Simulation summary

LiF(100), reaction Li* + F* + 2 NMe3(g) → Li vacancy + LiF(NMe3)2(g) at a top Li atom (originally bonded to 5 F), lateral cell area of 1.18 nm² by rev-vdW-DF2//r²SCAN+rVV10 (remark: not checked against measurements) → overall reaction energy, normalized per atom removed 2.25 eV
fluorinated monoclinic HfO2(-111), with 18.3 F per nm², reaction Hf* + 4 F* + 4 Htfac(g) → Hf vacancy + Hf(tfac)4(g) + 4 HF(g) (tfac = trifluoroacetylacetonate) at a top Hf atom (originally bonded to 6 F; already out on the surface, 6.3 Å from its lattice site), in a rebuilt form of the surface, 1.31 nm² cell by rev-vdW-DF2//r²SCAN+rVV10 (remark: r2SCAN+rVV10 missed its lab check on which materials etch; the surface has many rebuilt forms, and lower ones may exist; the surface is metastable, as it has a lower form) → overall reaction energy, normalized per atom removed 2.09 eV
α-AlF3(01-12) at its sixfold site, reaction Al* + 3 F* + TMEDA(g) → Al vacancy + AlF3(TMEDA)(g) (TMEDA = tetramethylethylenediamine) at a top Al atom (originally bonded to 6 F), 1.92 nm² cell by HSE06-D3(BJ)//r²SCAN+rVV10 (remark: not checked against measurements) → overall reaction energy, normalized per atom removed 3.19 eV
β-ZrF4 (-111) facet, reaction Zr* + 4 F* + 4 Si(CH3)3(OCH3)(g) → Zr vacancy + Zr(OCH3)4(g) + 4 SiF(CH3)3(g) at a top Zr atom (originally bonded to 6 F), lateral cell area of 1.80 nm² by r²SCAN+rVV10 (remark: this method missed its lab check on which materials etch) → overall reaction energy, normalized per atom removed 2.50 eV